compound, symmetry, functional, remark, formation energy [eV per atom], lab value
KO, "Cmce, #64", rSCAN, doubtful: it includes the strain energy of another functional's geometry, -1.19, formation enthalpy = -494.1 kJ/mol for K2O2 (298.15 K)